We ran r2SCAN meta-GGA on Ni at the metal/ceramic-type coincidence boundary joining Rh(111) to the Si-terminated (111) face of 3C-SiC (substituting on the most open Rh site, one solute atom per 0.75 nm², matched at 4:3 surface cells, rotated by 30°, SiC strained by 0.7% and 0.7%) (remark: not checked against measurements; an idealized interface, with no sites tried inside the SiC) and found that its energy change on moving the solute from a substitutional site in bulk Rh to the segregation site is -0.05 eV.

We ran r2SCAN meta-GGA on Ni at the coincidence interface of Rh(111) with Ti(0001) (substituting on the most open Rh site, one solute atom per 1.00 nm², matched at 16:13 surface cells, rotated by 13.9°, Ti strained by 1.6% and 1.6%) (remark: not checked against measurements; an idealized interface, with no sites tried inside the Ti; a lower structure may exist) and found that its energy change on moving the solute from a substitutional site in bulk Rh to the segregation site is 0.11 eV.

We ran DFT (PBEsol) on indium at the [1-10] tilt Σ11 (113) symmetric coincidence-site-lattice grain boundary in FCC Rh (one solute atom per 0.84 nm²) (remark: the same calculation in r2SCAN missed its lab check) and found that its energy change on moving the solute from a substitutional site in bulk Rh to the most stable segregation site is -0.38 eV.

We ran r2SCAN meta-GGA on Ru segregated to the coincidence interface between Rh(111) and TiN(001) (one solute atom per 1.00 nm², matched at 16:11 surface cells, rotated by 4.3°, TiN strained by 2.4% and -0.8%) (remark: not checked against measurements; an idealized interface, with no sites tried inside the TiN) and found that its energy change on moving the solute from a substitutional site in bulk Rh to the most stable segregation site is 0.01 eV.